Computed values

[rev-vdW-DF2] adsorbed RhCl2 on RhAl(110) (mixed Al/Rh termination, AlCl precoverage 5.9 nm⁻²), 1.01 nm² surface supercell (remark: the layer rearranges into a higher form than its reference, and a lower one may exist; an adsorbed state may be short-lived): shortest Rh–Al bond length between adsorbate and surface = 2.35 Å, shortest Rh-Rh bond length at the adsorbate/surface interface = 2.80 Å, shortest Cl–Rh bond length between adsorbate and surface = 2.69 Å, internal Rh-Cl bond length of the adsorbate = 2.32 Å